Computed values

* WGeSi in I4mm: TPSS (remark: doubtful: it includes the strain energy of another functional's geometry) formation energy -0.19 eV atom⁻¹
* fluorite-type AuIn2: PBEsol DOS near EF (about ±0.2 eV) 0.349 states/eV per atom, mean Fermi speed 11.67 10⁵ m/s
* B2NP in Cm, +0.75% biaxial strain in the (001) plane: PBEsol V/N 8.7 Å3/atom
* Sn2Ge5Si in R3m, -2% biaxial strain in the (0001) plane: SCAN DOS near EF (about ±0.2 eV) 0.174 states/eV per atom